Calculated properties

| compound | case | functional | remark | result |
|---|---|---|---|---|
| the first transition state in the aqueous cleavage of the Si-H bond of Si(AsH2)(SiH3)(OH)-H (a cluster model of silicon with arsenic) by F⁻ | 3 further explicit waters, etchant at 1 mol/L, associative path; at this point: Si-F forms | ωB97M-V/SMD//B3LYP-D4 | - | Wiberg bond index of the Si–H bond to the leaving group 0.87; IAO partial charge of the central Si 0.90 e; intrinsic atomic orbital (IAO) charge of the departing hydrogen -0.19 e; Wiberg index for the partially formed Si-F bond 0.18 |
| the first transition state in the aqueous cleavage of the Si-H bond of Si(SiH3)(OH)2-H (a cluster model of silicon) by F⁻ | 3 further explicit waters, etchant at 1 mol/L, associative path; at this point: Si-F forms | ωB97M-V/SMD//B3LYP-D4 | - | Wiberg bond index of the Si–H bond to the leaving group 0.86; IAO partial charge of the central Si 1.26 e; intrinsic atomic orbital (IAO) charge of the departing hydrogen -0.21 e; Wiberg index for the partially formed Si-F bond 0.19 |
| first transition state in the aqueous cleavage of the Si-H bond of Si(OH)2F-H by F⁻ | 3 further explicit waters, etchant at 1 mol/L, associative path; at this point: Si-F forms | ωB97M-V/SMD//B3LYP-D4 | - | Wiberg bond index of the Si–H bond to the leaving group 0.82; IAO partial charge of the central Si 1.72 e; intrinsic atomic orbital (IAO) charge of the departing hydrogen -0.25 e; Wiberg index for the partially formed Si-F bond 0.19 |
| second transition state in the aqueous cleavage of the Si-H bond of SiHF2-H by HF2⁻ | 3 further explicit waters, etchant at 1 mol/L, associative path; at this point: Si-F forms and H transfer | ωB97M-V/SMD//B3LYP-D4 | - | Wiberg bond index of the Si–H bond to the leaving group 0.79; IAO partial charge of the central Si 1.49 e; intrinsic atomic orbital (IAO) charge of the departing hydrogen -0.29 e; Wiberg index for the partially formed Si-F bond 0.20 |
| second transition state in the aqueous cleavage of the Si-H bond of Si(SiH3)(PH2)(OH)-H (a cluster model of silicon with phosphorus) by HF2⁻ | 3 further explicit waters, etchant at 1 mol/L, associative path; at this point: Si-H breaks and H transfer | ωB97M-V/SMD//B3LYP-D4 | - | Wiberg bond index of the Si–H bond to the leaving group 0.34; IAO partial charge of the central Si 1.13 e; intrinsic atomic orbital (IAO) charge of the departing hydrogen -0.32 e |
| the third transition state in the aqueous cleavage of the Si-H bond of SiF3-H by F⁻ | 3 further explicit waters, etchant at 1 mol/L, associative path; at this point: Si-H breaks and 3 H transfers | ωB97M-V/SMD//B3LYP-D4 | - | Wiberg bond index of the Si–H bond to the leaving group 0.41; IAO partial charge of the central Si 1.89 e; intrinsic atomic orbital (IAO) charge of the departing hydrogen -0.29 e |
| intermediate in the aqueous cleavage of the Si-H bond of SiH3-H by HF | 3 further explicit waters, etchant at 1 mol/L, associative path; at this point: adduct | ωB97M-V/SMD//B3LYP-D4 | - | Wiberg bond index of the Si–H bond to the leaving group 0.78; IAO partial charge of the central Si 0.68 e; intrinsic atomic orbital (IAO) charge of the departing hydrogen -0.29 e; new-bond Si–F Wiberg index 0.27 |
| intermediate in the aqueous cleavage of the Si-H bond of Si-H at a corner of a ten-atom cage cut from silicon and capped with H, as on a (111) face (a cluster model of silicon) by HF2⁻ | 3 further explicit waters, etchant at 1 mol/L, associative path; at this point: adduct | ωB97M-V/SMD//B3LYP-D4 | - | Wiberg bond index of the Si–H bond to the leaving group 0.90; IAO partial charge of the central Si 0.38 e; intrinsic atomic orbital (IAO) charge of the departing hydrogen -0.14 e; new-bond Si–F Wiberg index 0.27 |
| intermediate in the aqueous cleavage of the Si-H bond of SiH(GeH3)F-H (a cluster model of SiGe) by HF | 3 further explicit waters, etchant at 1 mol/L, associative path; at this point: adduct | ωB97M-V/SMD//B3LYP-D4 | - | Wiberg bond index of the Si–H bond to the leaving group 0.90; IAO partial charge of the central Si 1.00 e; intrinsic atomic orbital (IAO) charge of the departing hydrogen -0.20 e |
| second transition state in the aqueous oxidation of the Si-H bond of SiF3-H by H2O2 | 3 further explicit waters, etchant at 1 mol/L, multistep oxidation; at this point: H-O forms, Si-H breaks, O-O breaks and H transfer | ωB97M-V/SMD//B3LYP-D4 | - | Wiberg bond index of the Si–H bond to the leaving group 0.56; IAO partial charge of the central Si 1.87 e; intrinsic atomic orbital (IAO) charge of the departing hydrogen -0.17 e |
| third transition state in the aqueous oxidation of the Si-H bond of Si(OH)3-H by peracetic acid | 3 further explicit waters, etchant at 1 mol/L, multistep oxidation; at this point: H-O forms, Si-H breaks, O-O breaks and 2 H transfers | ωB97M-V/SMD//B3LYP-D4 | probably too high, as this functional overestimates saddles with a long O-O bond | Wiberg bond index of the Si–H bond to the leaving group 0.53; IAO partial charge of the central Si 1.72 e; intrinsic atomic orbital (IAO) charge of the departing hydrogen -0.17 e |
| second transition state in the aqueous oxidation of the Si-H bond of Si(GeH3)F2-H (a cluster model of SiGe) by peracetic acid | 3 further explicit waters, etchant at 1 mol/L, multistep oxidation; at this point: H-O forms, Si-H breaks, O-O breaks and H transfer | ωB97M-V/SMD//B3LYP-D4 | - | Wiberg bond index of the Si–H bond to the leaving group 0.59; IAO partial charge of the central Si 1.43 e; intrinsic atomic orbital (IAO) charge of the departing hydrogen -0.19 e |